First-principles data

When a surface Mg atom (bonded to 5 O, and to O of the adsorbate; level with the adsorbate-free surface's top heavy atom; one of 2 alike) beside intact adsorbed H2O2 on bare MgO(100) surface (surface coverage 0.71 nm⁻²) is calculated with PBEsol ΔSCF on r2SCAN+rVV10 geometries, the Mg 2p3/2 chemical shift referenced to the substrate's own Mg 2p3/2 line is 0.81 eV.